compound  symmetry  theory  remark  bulk elastic modulus [GPa]
HfSnSe₂Te₂  P3̄m1  rVV10  -  29
Cu₃Al₃Se₄S₂  Cm  PBEsol  -  72
Pt₃Au₂  P3̄m1  PET-MAD-S 1.6 (machine-learned potential)  -  187
La₃ZnIn₂  P4/mmm  PBEsol  -  52
Mg₂ScPb  P4/mmm  HSE06  -  54
Li2IrSb  F-43m  HSE06  -  110
TaNbSSe₃  P3m1  rVV10  -  48
CaHfNi₂  P4/mmm  PBEsol  -  86
Cu2ZnSiS2Se2  Fmm2  MACE-MPA-0 (machine-learned potential)  -  68
ordered SrSe₀.₈Te₀.₂  Immm  HSE06  -  41
Fr₂RbBiH₆  Fm3̄m  PBEsol  -  16
Cd₄SnS₅  I4/mmm  PBEsol  -  77
CaTiAu2Ge  I-4m2  PET-OMat-S (machine-learned potential)  -  87
IrNi₂Ag  R3̄m  PET-OMat-S (machine-learned potential)  -  179
TaIrGe  P6̄2m  PBEsol  -  253
La₄Se₃SAt₄  Cm  PET-MAD-S 1.6+D3(BJ) (machine-learned potential)  -  19
Sc₃Se₂O₂  C2/m  PBEsol  -  95
CaFeMnP2  I-4m2  MACE-MPA-0 (machine-learned potential)  doubtful: it relaxed to a cell whose proportions differ from the given one's by over 8%  96
B₅N₄Sb  I4̄  GFN1-xTB (tight binding)  -  240
InGa₃Al₂P₆  P3m1  PBEsol  -  81
SrIrCuZn  R3m  PET-OMAD-S (machine-learned potential)  -  69
ZnCd₅S₄Te₂  P1  Stillinger-Weber (force field)  -  59
BaB₂HfO₆  R3̄  MACE-MPA-0+D3(BJ) (machine-learned potential)  -  99
YTiAl₄  F4̄3m  HISS  -  103